Simulation summary

Crystal & Space group & Theory & Remark & ΔE$_{mix}$ vs. I4/m TiNi$_4$ and I4/m HfNi$_4$ [meV atom⁻¹] \\
\hline
ordered Hf$_{0.5}$Ti$_{0.5}$Ni$_4$ & #83 & WC & doubtful: it includes the strain energy of another functional's geometry & 4.631 \\